Calculated properties

gas-phase reaction SnH3(OH) → SnH3 + OH
functional: PBE0-D3(BJ)
Sn-O bond length to the leaving ligand in the reactant: 1.974 Å
total Mayer-Wiberg bond order to the leaving ligand: 0.75
k_rel (relaxed force constant) of the bond undergoing dissociation: 318 N/m
QTAIM charge of the leaving ligand in the reactant: -0.65 e
electronic dissociation energy with fragments kept at their geometries in the reactant: 379 kJ/mol